Calculated properties

Task: estimate the DFT (PBEsol) result for the (101) surface of SrMg4 in I4/m (12.8 Å film).
Answer: mean distance to the nearest neighbour 3.062 Å, distance between the film's outermost nuclei 11.82 Å and shortest distance between two atoms 2.957 Å

Task: estimate the DFT (r2SCAN) result for the (100) surface plane of Sr3Al2SnGe in Imm2 (4.3 Å thick).
Answer: mean distance to the nearest neighbour 2.821 Å, distance between the film's outermost nuclei 3.385 Å and shortest distance between two atoms 2.365 Å

Q: What does DFT (PBEsol) give for a (100)-oriented film of MgMnGe (approximately 8 Å thick, with Zn on the outermost Mg sites)?
A: The mean distance to the nearest neighbour is 2.515 Å, the height between the outermost atoms is 5.973 Å and the distance from a replaced site to the nearest atom of the rest of the film is 2.579 Å.

Task: estimate the DFT (r2SCAN) result for the (10-11) surface plane of Au6Cu7 in R-3m (12.6 Å thick).
Answer: mean distance to the nearest neighbour 2.551 Å, distance between the film's outermost nuclei 11.83 Å and shortest distance between two atoms 2.436 Å

Task: estimate the DFT (r2SCAN) result for the (110) surface of HfTi2V2N5 in I4/mmm (8.5 Å film).
Answer: mean distance to the nearest neighbour 2.030 Å, distance between the film's outermost nuclei 6.613 Å and shortest distance between two atoms 1.965 Å

Task: estimate the DFT (PBEsol) result for the (0001) surface plane of rhombohedral NdOF (19.5 Å thick).
Answer: mean distance to the nearest neighbour 2.374 Å, distance between the film's outermost nuclei 17.68 Å and shortest distance between two atoms 2.316 Å

Task: estimate the DFT (PBEsol) result for a (110)-oriented film of TiTaMn (approximately 11 Å thick, with Hf on the outermost Mn sites).
Answer: mean distance to the nearest neighbour 2.588 Å, height between the outermost atoms 9.620 Å and distance from a replaced site to the nearest atom of the rest of the film 2.723 Å

Task: estimate the hybrid DFT (HSE06) result for the (11-20) surface of NaAg2TlSe2 in P-3m1 (4.5 Å film).
Answer: mean distance to the nearest neighbour 2.732 Å, distance between the film's outermost nuclei 4.136 Å and shortest distance between two atoms 2.581 Å

Q: What does DFT (r2SCAN) give for the (100) surface plane of Ag2Al in C2/c (10.6 Å thick)?
A: The mean distance to the nearest neighbour is 2.702 Å, the distance between the film's outermost nuclei is 9.322 Å and the shortest distance between two atoms is 2.663 Å.

Task: estimate the DFT (r2SCAN) result for the (11-20) surface plane of FeCo7 in P-6m2 (6.1 Å thick).
Answer: mean distance to the nearest neighbour 2.375 Å, distance between the film's outermost nuclei 5.260 Å and shortest distance between two atoms 2.349 Å

Task: estimate the DFT (r2SCAN) result for the (101) surface plane of Pt4Sn in I4/m (10.2 Å thick).
Answer: mean distance to the nearest neighbour 2.625 Å, distance between the film's outermost nuclei 8.788 Å and shortest distance between two atoms 2.534 Å

Q: What does DFT (r2SCAN) give for the (11-20) surface plane of MgTi2C in R3m (4.6 Å thick)?
A: The mean distance to the nearest neighbour is 2.273 Å, the distance between the film's outermost nuclei is 3.019 Å and the shortest distance between two atoms is 2.001 Å.

Task: estimate the DFT (r2SCAN) result for the (100) surface plane of Ta6Ru5Rh in C2/m (18.7 Å thick).
Answer: mean distance to the nearest neighbour 2.643 Å, distance between the film's outermost nuclei 16.90 Å and shortest distance between two atoms 2.569 Å

Q: What does DFT (PBEsol) give for the (100) surface of TaCo3 in I4/mmm (9.0 Å film)?
A: The mean distance to the nearest neighbour is 2.492 Å, the distance between the film's outermost nuclei is 7.203 Å and the shortest distance between two atoms is 2.436 Å.

Q: What does DFT (r2SCAN) give for the (110) surface plane of Ag2Cu3Al in P2/m (9.4 Å thick)?
A: The mean distance to the nearest neighbour is 2.543 Å, the distance between the film's outermost nuclei is 8.413 Å and the shortest distance between two atoms is 2.465 Å.

Q: What does DFT (PBEsol) give for a (100)-oriented film of CaZnAl (around 9 Å in thickness, indices relative to the ordered structure's axes, outermost Al exchanged for In)?
A: The mean distance to the nearest neighbour is 2.793 Å, the height between the outermost atoms is 7.256 Å and the distance from a replaced site to the nearest atom of the rest of the film is 2.706 Å.